Calculated properties

Mg4ScZn5 (P4/mmm), (101) surface, 12.8 Å film by GAM (remark: doubtful) → average DOS within approximately ±0.2 eV of the Fermi level 0.517 states/eV per atom
Sr2NiCu (R3m), (11-20) surface, 4.2 Å film by HISS → average DOS within approximately ±0.2 eV of the Fermi level 0.617 states/eV per atom
ordered Ba0.5Sr0.5Ge (Pmc21, orthorhombic), (010) face, 18.8 Å slab by PBEsol → average DOS within approximately ±0.2 eV of the Fermi level 0.599 states/eV per atom
BaPt2GeBi (P21/m), (100) surface, 14.3 Å film by HSE06 → average DOS within approximately ±0.2 eV of the Fermi level 0.405 states/eV per atom
ReWSe4 (Pmmn, orthorhombic), 2D sheet, thickness of 3 layers by HSE06+D3(BJ) → average DOS within approximately ±0.2 eV of the Fermi level 0.315 states/eV per atom
full-Heusler SnNi2Ti by r2SCAN → average DOS within approximately ±0.2 eV of the Fermi level 0.614 states/eV per atom, Fermi-surface average of vF 3.316 10⁵ m/s
Ga2Y2Se (R-3m, rhombohedral), (11-20) face, 6.1 Å slab by r2SCAN → average DOS within approximately ±0.2 eV of the Fermi level 0.632 states/eV per atom
Y3PTe2 (P-3m1, trigonal), (10-10) face, 14.3 Å slab by LDA → average DOS within approximately ±0.2 eV of the Fermi level 0.559 states/eV per atom
Zn5AgPt4 (P4/mmm, tetragonal), (110) face, 8.0 Å slab by r²SCAN+SOC → average DOS within approximately ±0.2 eV of the Fermi level 0.380 states/eV per atom
Mo4Cr5 (I4/mmm), (110) surface, 6.3 Å film by r2SCAN → average DOS within approximately ±0.2 eV of the Fermi level 1.038 states/eV per atom
Sn2Se3 (P-3m1), sheet, 2 layers by rVV10 → average DOS within approximately ±0.2 eV of the Fermi level 0.491 states/eV per atom
Pd5Sn (Cmme), (110) surface, 9.1 Å film by BEEF-vdW → average DOS within approximately ±0.2 eV of the Fermi level 0.768 states/eV per atom
MoNb2Zr (P4/mmm, tetragonal), (110) face, 4.6 Å slab by HSE06 → average DOS within approximately ±0.2 eV of the Fermi level 1.053 states/eV per atom
IrBaGe (P4/nmm, tetragonal), (100) face, 4.2 Å slab by HSE06 (remark: doubtful) → average DOS within approximately ±0.2 eV of the Fermi level 0.779 states/eV per atom
Cr3V5, slab model of the (110) surface, thickness ~8 Å, Ti replacing the outermost Cr atoms by LDA (remark: doubtful) → average DOS within approximately ±0.2 eV of the Fermi level 1.363 states/eV per atom
Zr4ZnIn (C2/m), (110) surface, 14.5 Å film by r²SCAN+SOC → average DOS within approximately ±0.2 eV of the Fermi level 0.656 states/eV per atom
TiTaNbIr (F-43m), (110) surface, 8.9 Å film by r2SCAN → average DOS within approximately ±0.2 eV of the Fermi level 0.969 states/eV per atom
InNbTi2 (P4/mmm, tetragonal), (110) face, 4.7 Å slab by MS1 → average DOS within approximately ±0.2 eV of the Fermi level 1.393 states/eV per atom
Au3Ge2 (P-1, triclinic) by PBEsol → average DOS within approximately ±0.2 eV of the Fermi level 0.350 states/eV per atom
MoTaS2Se2 (P2/m, monoclinic), 2D sheet, thickness of 2 layers by rev-vdW-DF2 → average DOS within approximately ±0.2 eV of the Fermi level 0.590 states/eV per atom
rock-salt neptunium monoantimonide, (001) face, 12.2 Å slab by PBEsol+SOC → average DOS within approximately ±0.2 eV of the Fermi level 3.120 states/eV per atom, maximum local spin moment 3.442 μ_B, largest magnitude of the atomic orbital moment μL 4.054 μ_B
MoTaSi (P-62m, hexagonal), (10-10) face, 11.9 Å slab by PBEsol → average DOS within approximately ±0.2 eV of the Fermi level 0.546 states/eV per atom
ZnPt2Sc (I-4m2, tetragonal), (100) face, 3.8 Å slab by WC → average DOS within approximately ±0.2 eV of the Fermi level 0.496 states/eV per atom
ZnNi2Sc2 (Immm, orthorhombic), (010) face, 7.7 Å slab by r2SCAN → average DOS within approximately ±0.2 eV of the Fermi level 0.888 states/eV per atom
PdLa3, slab model of the (100) surface, thickness ~7 Å, Sm replacing the outermost La atoms by PBEsol → average DOS within approximately ±0.2 eV of the Fermi level 2.478 states/eV per atom, spin polarisation near the Fermi level 54.92 %, maximum local spin moment 5.763 μ_B
Rh8Cu (I4/mmm) by mBEEF → average DOS within approximately ±0.2 eV of the Fermi level 1.572 states/eV per atom
Hf2Ni2Zn3 (C2/m) by vdW-DF-C09 → average DOS within approximately ±0.2 eV of the Fermi level 0.563 states/eV per atom
BiTeSe4 (P-1, triclinic), 2D sheet, thickness of 3 layers by HSE06+D3(BJ) → average DOS within approximately ±0.2 eV of the Fermi level 0.494 states/eV per atom
AgSrBa2 (Pnma, orthorhombic), (010) face, 11.1 Å slab by LDA → average DOS within approximately ±0.2 eV of the Fermi level 1.431 states/eV per atom
RhSm (Pm-3m, cubic), (110) face, 4.8 Å slab by PBEsol → average DOS within approximately ±0.2 eV of the Fermi level 5.333 states/eV per atom, spin polarisation near the Fermi level 86.11 %, maximum local spin moment 5.471 μ_B
RuMo4Nb5 (P4/mmm, tetragonal), (110) face, 4.5 Å slab by HSE06 (remark: doubtful) → average DOS within approximately ±0.2 eV of the Fermi level 0.941 states/eV per atom
Sn6Pd4La (I-42m, tetragonal), (001) face, 15.0 Å slab by r²SCAN+D3(BJ) → average DOS within approximately ±0.2 eV of the Fermi level 0.427 states/eV per atom